According to r2SCAN+D3(BJ)-ATM, ScLuLa2O6 (space group P-6m2) has a m_e* of 1.01 m₀.
According to DFT-PBEsol, AgLiSO4 (space group I-4) has a m_e* of 0.61 m₀.